At the r²SCAN+rVV10 level, KSbTe$_2$ in C2/c shows a ΔH$_f$ of -0.59 eV atom⁻¹.
According to DFT (r2SCAN), Sc2ON in P4/mmm has a ΔH$_f$ of -2.74 eV atom⁻¹.
At the r²SCAN+rVV10 level, LiGeBr$_3$ in Pna2$_1$ shows a ΔH$_f$ of -1.02 eV atom⁻¹.
According to DFT-PBEsol, Y$_2$SbTe$_5$ in Amm2 has a ΔH$_f$ of -0.91 eV atom⁻¹.
At the optB86b-vdW level, Cu$_2$Ca$_3$S$_2$F$_4$ in I4/mmm shows a ΔH$_f$ of -2.71 eV atom⁻¹.
According to DFT (r2SCAN), Ni$_2$AcAs$_2$ in I4/mmm has a ΔH$_f$ of -0.84 eV atom⁻¹.
At the DFT (r2SCAN) level, Zn$_2$LiBO$_4$ in I$\bar{4}$2m shows a ΔH$_f$ of -2.07 eV atom⁻¹.
At the DFT (r2SCAN) level, NiSrP in P6$_3$/mmc shows a ΔH$_f$ of -0.95 eV atom⁻¹.
At the r²SCAN+rVV10 level, BeLa$_2$Si$_5$ in Amm2 shows a ΔH$_f$ of -0.40 eV atom⁻¹.
According to DFT (r2SCAN), MoAsP in Cmc21 has a ΔH$_f$ of -0.43 eV atom⁻¹.
According to DFT (r2SCAN), Mo$_2$WRb$_2$O$_{10}$ in P2$_1$2$_1$2$_1$ has a ΔH$_f$ of -2.25 eV atom⁻¹.
According to DFT (r2SCAN), PbZr2GeO8 in I-42m has a ΔH$_f$ of -2.53 eV atom⁻¹.
According to DFT (r2SCAN), Sr$_3$GeN in Pnma has a ΔH$_f$ of -0.68 eV atom⁻¹.
At the DFT (r2SCAN) level, Pb$_2$O$_3$ in R3c shows a ΔH$_f$ of -1.06 eV atom⁻¹. In the lab, Pb2O3 (P21/c) shows a formation enthalpy of -491.7 kJ/mol (298 K).
According to DFT (r2SCAN), Al$_{15}$YEr$_4$ in R$\bar{3}$m has a ΔH$_f$ of -0.46 eV atom⁻¹.
At the r²SCAN+rVV10 level, ScAgSe$_2$ in R3m shows a ΔH$_f$ of -1.26 eV atom⁻¹.
At the hybrid DFT (HSE06) level, NaSi$_2$N$_3$ in Imm2 shows a ΔH$_f$ of -1.01 eV atom⁻¹.
According to r²SCAN+rVV10, Cs$_2$GeV$_2$O$_8$ in P$\bar{3}$ has a ΔH$_f$ of -2.37 eV atom⁻¹.
At the DFT (r2SCAN) level, BeSi$_2$As$_2$ in I4$_1$/amd shows a ΔH$_f$ of -0.22 eV atom⁻¹.
At the DFT (r2SCAN) level, Al$_2$Co in Fm$\bar{3}$m shows a ΔH$_f$ of -0.19 eV atom⁻¹.
At the r²SCAN+rVV10 level, Sn$_2$Br$_3$Cl$_3$ in R3 shows a ΔH$_f$ of -0.95 eV atom⁻¹.
At the r²SCAN+rVV10 level, half-Heusler PdTiGe shows a ΔH$_f$ of -0.67 eV atom⁻¹.
At the r²SCAN+rVV10 level, Tl$_5$Te$_2$I in I4/mcm shows a ΔH$_f$ of -0.46 eV atom⁻¹. Experiment gives it a formation enthalpy of -301.1 kJ/mol (298 K, EMF).
At the DFT (r2SCAN) level, AlMg$_2$Li$_4$Si in P$\bar{4}$m2 shows a ΔH$_f$ of -0.17 eV atom⁻¹.